CrMo3N4 (space group P2/m)
functional: SevenNet-0 (machine-learned potential)
formation energy: -0.47 eV per atom

Co2YKO6 (space group P4/mmm)
functional: SevenNet-0 (machine-learned potential)
volume: 11.3 Å³ per atom